Formula	Symmetry	Theory	STH level depth [eV]	Self-trapping energy for holes [eV]
Ba2 Cu1 O4 Sc1	P4/mmm, #123	r2SCAN+rVV10	1.18	0.519
Rb2 S3 Si1	C2/m, #12	r2SCAN+rVV10	1.22	0.383